{"formula": "OH-terminated amorphous SiO₂ (4.1 OH nm⁻²)", "case": "reaction (O)2Si(SiCl3)Cl* + H2O → (O)2Si(SiCl3)(OH)* + HCl (co-reactant's ligand exchange; following O-H* + Si2Cl6 → O-Si(SiCl3)Cl2* + HCl and then O-H* + O-Si(SiCl3)Cl2* → (O)2Si(SiCl3)Cl* + HCl; the grafted Si is bonded to two O of the surface; SiCl3 = trichlorosilyl), 1.45 nm² supercell", "xc": "r²SCAN+rVV10", "remark": "not checked against measurements; one patch of a glass that a learned potential made", "E_ads before reaction (negative = bound) [eV]": -0.57, "energy of the separated products relative to the separated reactants [eV]": -0.14, "reaction energy ΔE from non-interacting reactants to adsorbed products, desorption not included [eV]": -0.60, "E_des of the gas-phase product [eV]": 0.46}
{"formula": "Si(100)-(2×1), with one H on each dimer atom", "case": "etch step (*Si)2(*SiH)Si(OH) + H2O2(g) → (*Si)(*SiH)Si(OH)2 + *Si(OH) (H2O2 breaking the Si-Si back bond), 1.18 nm² cell", "xc": "HSE06-D3(BJ)//r²SCAN+rVV10", "remark": "not checked against measurements", "E_ads of the reactant (negative if bound) [eV]": -0.43, "reaction energy ΔEr (product relative to isolated reactants) [eV]": -4.16}